Computed values

| compound | space group | system | method | surface energy γ [J/m²] |
|---|---|---|---|---|
| ordered TiNiGe₀.₅Si₀.₅(010) surface | P2₁/m | 5.5 Å thick film | DFT (r2SCAN) | 2.53 |